Calculated properties

Compound; Space group; Case; Functional; Remark; Result
Si(111) surface capped with one H per outermost atom and then modified by adding HF at an areal density of 3.5 nm⁻²; -; recoil ejection of F from the surface, primary knock-on atom F, 0.28 Å deeper than the outermost atom, 1 F–Si bond to the slab, directed along the normal toward vacuum, 1.15 nm² cell, 0 K; HSE06 on r2SCAN geometries; the same calculation in r2SCAN missed its lab check on differences between elements' cohesive energies; frozen-atom removal energy (to take neutral F far away with every atom frozen) 6.62 eV
GeSe2 with an amorphous structure; -; one CH4 molecule, at the limiting aperture of a single model cell, centered 1.84 Å from the closest atom of the undeformed glass, with a nearest contact of 2.52 Å from diffusant H to network Se; transition-state theory on r2SCAN+rVV10; "not checked against measurements; a learned potential made the glass; the gas only turns or shifts at the saddle; the barrier is only a lower bound for its path; a lower path may be missing; uncertain by an order of magnitude or more; a real film may be far more permeable"; "log10 of the permeability in mol/(m s Pa) (that cell's, dilute gas, 25 °C) -32.7; log10 of the permeability in mol/(m s Pa) (that cell's, dilute gas, 200 °C) -26.0; log10 of the permeability in mol/(m s Pa) (that cell's, dilute gas, 400 °C) -22.6"
Mg at the coincidence interface of Cu(111) with two sheets of 2H-MoS2; -; one impurity atom per 1.04 nm², near-coincidence match of 19:12 surface cells, in-plane rotation 6.6°, misfit accommodated by straining MoS2 -0.2% and -0.2%; r2SCAN+rVV10; "not checked against measurements; an idealized interface, with no sites tried inside the MoS2"; segregation energy from a substitutional site in bulk Cu (negative if bound) (most stable site) -0.30 eV
ZnEt2 adsorbed on bare Ge(111), with adatoms and rest atoms (2×2); -; undissociated, 0.60 molecules/nm²; HSE06-D3//r2SCAN+rVV10; "the same calculation in r2SCAN+rVV10 missed its lab check; at best metastable, as a reacted form is lower in r2SCAN+rVV10"; adsorption energy (negative if bound) -0.77 eV
gaseous VCp2; -; name: bis(cyclopentadienyl)vanadium; binary-encounter-Bethe (BEB) theory on G0W0 levels//ωB97X-D3(BJ); not checked against measurements; "total electron-impact ionization cross section at 50 eV 27.8 Å²; total electron-impact ionization cross section at 70 eV 29.1 Å²; total electron-impact ionization cross section at 100 eV 28.2 Å²; total electron-impact ionization cross section at 200 eV 22.3 Å²; total electron-impact ionization cross section at 500 eV 13.1 Å²; total electron-impact ionization cross section at 1000 eV 7.99 Å²"
reaction MoCp2* + H* → Mo(Cp)* + CpH* on Mo/N-terminated β-Mo2N(001); -; -; r2SCAN+rVV10//rev-vdW-DF2; "this method puts whole depositions too far uphill; an adsorbate's ring lies on the surface, and has nearly left its metal"; reaction energy (each species adsorbed separately) -0.11 eV
SnSSe over PtSe2 (Se, Sn and S planes from the bottom up) under AbC AbC-to-AbC BcA sliding; -; atomic planes listed from the bottom, A/B/C for anions, layers strained to share one in-plane unit cell; rev-vdW-DF2; not checked against measurements; "lattice constant 3.734 Å; change in the electrostatic potential step (vacuum above minus below) -103.2 mV; switchable 2D polarization (half the magnitude of the change in the vertical dipole per area) 0.457 pC/m"
α-quartz SiO2(10-10) with 7.6 vicinal silanols per nm²; -; band of the O-H stretch of weakly hydrogen-bonded OH bonded to Si (3 modes per cell) at the reacting site before the step O-H* + HfCl4 → O-HfCl3* + HCl, A_cell = 1.3 nm²; r2SCAN+rVV10; -; "mean length of the stretching bonds 0.971 Å; Cartesian force constant between the bond's two atoms (along the bond) 45.7 eV/Å²; hydrogen-bond length from H to O 2.21 Å"
bare, unpassivated NiSi(010) (space group No. 62, Pnma setting, b shortest); -; "surface Ni atom (bonded to 6 Si, and to Hf of the adsorbate; 1.3 Å below the adsorbate-free surface's top heavy atom; one of 2 alike) beside reacted HfI4 (split into HfI2 (on Ni and Si), I (on Ni) and I (on Si)), coverage 0.89 × 10¹⁴ cm⁻²"; RPBE ΔSCF on r2SCAN+rVV10 geometries; "its lab check passed, but had no case like this; the thin slab distorts; the surface is metastable, as it has a lower form; other products may be lower"; core-level Ni 2p3/2 binding-energy shift (relative to the substrate's own line) -0.53 eV
gas-phase abstraction Cu(P(CH3)3)Cp + Cl → Cu(P(CH2)(CH3)2)Cp + HCl; -; -; ωB97M-V//ωB97X-D3(BJ); -; "Eckart tunneling factor at the highest transition state (100 °C) 1; Eckart tunneling factor at the highest transition state (200 °C) 1; Eckart tunneling factor at the highest transition state (300 °C) 1; Eckart tunneling factor at the highest transition state (400 °C) 1"
HfZrO4; Pc; Ge on Hf's site, net spin 1 μB at charge -1 and 0 μB at charge -2; DFT (r2SCAN); "one charge is never the lowest (negative U); this method missed its lab check"; "transition level above valence band (-1/-2) 2.91 eV; transition level below conduction band (-1/-2) 1.56 eV"
bare Ir(111); -; ordered monolayer of the phosphonic acid C6H6F9O3P (R-PO(OH)2 → RPO3H* + ½ H2, R = 1H,1H,2H,2H-perfluorohexyl), 3.14 molecules per nm², 2 per cell; rev-vdW-DF2; this kind of calculation missed its lab check; monolayer thickness (from the uncoated surface's top atom to the molecules', not counting H) 9.5 Å
Mo_Al defect at the Σ9 (221)[1-10] symmetric tilt GB in CsCl-type NiAl; -; 1.35 at/nm² of solute; PBEsol + Landauer transport; "the same calculation in r2SCAN missed its lab check on pure metals' clean boundaries; a lower structure may exist; may not be converged"; "specific resistance added to the clean boundary's 0.12 fΩ m²; specific resistance 1.18 fΩ m²; mean electron reflection probability 55.7 %; Landauer conductance per area 0.4723 ×10¹⁵ S/m²"
hexagonal WC; P-6m2; chlorine in an interstitial position (Cl_{i}), Cl on the C site with the host atom pushed off it, p(HCl) = p(H2) = 1 bar, assuming no compound formation; RPBE on rescaled r2SCAN geometries; "not checked against measurements; the small cell strains the interstitial, raising its energy"; "log10 of the solubility in Cl atoms per host atom (100 °C) -136.2; log10 of the solubility in Cl atoms per host atom (400 °C) -77.7; log10 of the solubility in Cl atoms per host atom (800 °C) -50.5"
Ag→Al substitution (Ag in place of Al) at the Σ3 (112)[1-10] symmetric tilt GB in CsCl-structure RhAl; -; 1 solute atom per 0.87 nm²; DFT-PBEsol; not checked against measurements; segregation energy from a substitutional site in bulk RhAl (negative if bound) (most stable site) -0.42 eV
*CH3OH → *CH2OH + *H on CH2CHCHCH2*-precovered Mo(110), 1.8 CH2CHCHCH2* nm⁻²; -; lateral cell area: 1.12 nm²; optB88-vdW//rev-vdW-DF2; "the same calculation in rev-vdW-DF2 missed its lab check on clean surfaces' barriers; the layer has a lower arrangement that the search missed"; "activation barrier from the adsorbed reactant 0.85 eV; reverse activation barrier from the separately adsorbed products 1.46 eV; energy of the transition state less that on the clean surface, both relative to the gas 0.18 eV"
aqueous conversion of [Co(C5H7O2)2(H2O)2] (octahedral, quartet, ligand bound by 4 carbonyl O) to [Co(C5H7O2)2] (tetrahedral, quartet, ligand bound by 4 carbonyl O); -; "balanced by liquid water; ligand, in any protonation state: acetylacetonate"; LC-ωPBE-D3(BJ)/SMD//B3LYP-D4 with no outer waters; not checked against measurements; standard Gibbs energy change at 25 °C -0.6 kJ/mol
amorphous 3:1:1 indium-gallium-zinc oxide; -; "In atom (bonded to 5 O; 3.59 Å from the defect) at interstitial H (charge -1; as H on metal; nearest metals In at 1.9 Å, In at 1.9 Å, Ga at 3.2 Å, Ga at 3.3 Å and Ga at 3.3 Å)"; DFT (r2SCAN); "such values missed their lab check, which had only other elements; a learned potential made the glass; usually not the lowest form at this charge; the sign means little, as η is near 1"; "quadrupole coupling C_Q of ¹¹⁵In -267 MHz; field-gradient asymmetry η 0.99"
theta-Al2O3; C2/m; N on O's site next to a vacancy of Al, charge -2, spin 1, on the Al site with 4 O at a mean 1.77 Å and the O site with 3 Al at a mean 1.83 Å, about Cs symmetry, nucleus: O with 4 Al at 1.80 to 2.03 Å, 2.68 Å from the atom with the most spin, mean of 2 alike; hybrid DFT (HSE06); -; "isotropic ¹⁷O hyperfine coupling a -4.18 MHz; axial ¹⁷O hyperfine coupling b (A∥ = a + 2b) -2.24 MHz; quadrupole coupling eQVzz/h of ¹⁷O -1.00 MHz; field-gradient asymmetry η 0.39; net spin on the atom (in its Voronoi cell) 0.023 electrons; net s spin on the atom (in its PAW sphere) 0.001 electrons"
adsorbate-free Pd(111); -; "Mo atom (in Cl4Mo; bonded to 4 Cl, and to 4 Pd of the surface) of the adsorbed product of the step MoCl5 → MoCl4* + Cl*, coverage 0.95 × 10¹⁴ cm⁻²"; PBEsol ΔSCF on r2SCAN+rVV10 geometries; "not checked against measurements; may be in another magnetic state; the product may have lower forms; less sure for a transition metal in a compound"; core-level Mo 3d5/2 binding-energy shift (relative to Mo bonded to 6 C in gaseous hexacarbonylmolybdenum, after adding the adsorbate-free surface's work function) -0.79 eV
silicon dangling bond with back bonds to two oxygen atoms and one silicon atom near the interface of SiO2 with Si0.75Ge0.25(110) strained to match the silicon lattice; -; 1.4 Å into the amorphous SiO2 from interface 1, total charge 0, reaction: Si-H + HCl → Si-Cl + H2; RPBE; "one path at one site in one model; the products have a lower arrangement; not checked against measurements"; "reverse barrier 1.54 eV; reaction energy (final less initial state) -0.28 eV"
Ir interstitial in hydrogenated amorphous silicon carbonitride (a-SiCN:H, 21 at.% H); -; total charge +1, sample mean over the set of cells; r2SCAN+rVV10 on r2SCAN geometries; "not checked against measurements; the glass is a bond-switching model; a saddle is unconfirmed; the guest binds to a flaw of the glass in some cells; a lower path may be missing"; barrier to migrate 10 Å from its lowest site 5.89 eV
interstitial O in amorphous In-Ga-Zn oxide (In:Ga:Zn = 1:4:1); -; at a site where it rests at charge 0 as a peroxide ion, with O bonded to Ga at 1.92 Å, Ga at 1.95 Å, and O bonded to Ga at 2.03 Å, Zn at 2.06 Å; DFT (r2SCAN); "a learned potential made the glass; not checked against measurements, and a related check on crystals missed; one site in one model; includes a lasting rearrangement of the glass"; transition level above valence band (0/-2) 0.91 eV
Cu; Fm-3m; adsorbed atomic Br on the (100) surface, unreconstructed, with the step along [011], on the vicinal (9 -1 1) surface with terraces 11.4 Å wide, one Br per 7.6 Å of step, with Br at the step, bonded to 2 Cu of the step's edge and 2 Cu of the terrace; RPBE on rescaled PBEsol geometries; not checked against measurements; energy relative to its best terrace site -0.06 eV